Simulation summary

| formula | method | remark | result |
|---|---|---|---|
| copper gallium sulfide (110) with a strontium metaniobate (010) overlayer | r2SCAN+rVV10 | - | work of separation 0.533 J/m²; shortest distance across 1.92 Å; interface dipole -0.988 eV |
| CaZn2P2(0001) with a lithium nitride (10-10) overlayer | r2SCAN+rVV10 | - | work of separation 1.27 J/m²; shortest distance across 2.00 Å; interface dipole -1.41 eV |
| boron arsenide (110) with a monoclinic molybdenum ditelluride (001) overlayer | r2SCAN+rVV10 | this method failed a lab check: work of separation | work of separation 0.276 J/m² |
| Pm-3m LiTl(111) on P63/mcm Ti5Si3(0001) | r2SCAN+rVV10 | - | work of separation 2.03 J/m²; shortest distance across 2.67 Å; contact potential 0.613 eV |
| cubic tantalum nitride (100) with a pentatungsten trisilicide (100) overlayer | r2SCAN+rVV10 | - | work of separation 2.27 J/m²; shortest distance across 2.08 Å; contact potential 1.39 eV |
| Pm-3m ScAl3(110) on P-4m2 AlInAs2(112) [zincblende (110)] | r2SCAN+rVV10 | this method failed a lab check: work of separation | work of separation 1.65 J/m² |
| Bi4Te3(01-15) with an erbium(10-10) overlayer | r2SCAN+rVV10 | this method failed a lab check: work of separation | work of separation 2.40 J/m² |
| magnesium bismuthate (110) with a rubidium bromide (110) overlayer, fit 2 | r2SCAN+rVV10 | - | work of separation 0.678 J/m²; shortest distance across 2.55 Å; interface dipole -2.60 eV |
| titanium monosilicide (001) with a Nb3Te4(11-20) overlayer | r2SCAN+rVV10 | - | work of separation 1.68 J/m²; shortest distance across 2.45 Å; contact potential 0.540 eV |
| protactinium(110) with a lithium(111) overlayer | r2SCAN+rVV10 | - | work of separation 1.46 J/m²; shortest distance across 3.11 Å; contact potential -0.747 eV |
| calcium sulfate (100) with an YNiSb(110) overlayer | r2SCAN+rVV10 | - | work of separation 0.985 J/m²; shortest distance across 2.30 Å; interface dipole 0.158 eV |
| CaGa2As2(10-14) with a magnesium(10-11) overlayer | r2SCAN+rVV10 | this method failed a lab check: work of separation | work of separation 0.911 J/m² |
| 4H silicon carbide (11-20) with a hafnium monosilicide (210) overlayer | r2SCAN+rVV10 | this method failed a lab check: work of separation | work of separation 2.94 J/m² |
| cubic zinc sulfide (110) with an iron palladium (100) overlayer | r2SCAN+rVV10 | this method failed a lab check: work of separation | work of separation 1.58 J/m² |
| hexagonal molybdenum ditelluride (0001) with a xenon difluoride (101) overlayer | r2SCAN+rVV10 | - | work of separation 0.243 J/m²; shortest distance across 3.16 Å; interface dipole 0.323 eV |
| SrMg2N2(0001) with an aluminum nitride (0001)A overlayer | r2SCAN+rVV10 | - | work of separation 2.44 J/m²; shortest distance across 1.93 Å; interface dipole 0.185 eV |